Computed values

Compound & System & Functional & Total silver spin population [electrons] & Total aluminum spin population [electrons] & Total oxygen spin population [electrons] & Total zinc spin population [electrons] \\
\hline
zincite (zinc(II) oxide) & Al-Ag pair (Al_Zn–Ag_Zn), q = +1, S = 1/2, approximately C1 symmetry & DFT-HSE06 & 0.42 & 0.00 & 0.56 & 0.02 \\